isotropic Eliashberg theory in r²SCAN gives tetragonal Mo5Si3 a superconducting temperature by isotropic Eliashberg theory in r2SCAN, with any correction for spin-orbit coupling of 1.3 K.
isotropic Eliashberg theory in r²SCAN predicts that Ti6GeC4As (P-6m2, hexagonal) has a superconducting temperature by isotropic Eliashberg theory in r2SCAN, with any correction for spin-orbit coupling of 0.0 K.